Simulation summary

SrGeV2O8 in #147, neutral Va_V defect, periodic cell with 36 atoms; r2SCAN; average nearest-neighbor outward relaxation at the defect site: -0.775 Å; max. displacement of host atoms: 2.729 Å
Al3Fe4Si(110) slab in #123, 6.0 Å slab; PBEsol; ⟨d_NN⟩: 2.404 Å; extent of the slab's atomic coordinates along the surface normal: 4.230 Å; minimum interatomic distance: 2.310 Å